[DFT (r2SCAN)] InZnNi6 (No. 187): density = 9.256 g/cm³, mean distance to the nearest neighbour = 2.495 Å, lattice constant a = 5.167 Å, lattice constant c = 4.131 Å, mean distance from the In site to its 12 nearest neighbours = 2.593 Å
[DFT (PBEsol)] MnFe5Si2 (No. 115): density = 7.684 g/cm³, mean distance to the nearest neighbour = 2.389 Å, lattice constant a = 3.907 Å, lattice constant c = 5.526 Å, mean distance from the Mn site to its 8 nearest neighbours = 2.398 Å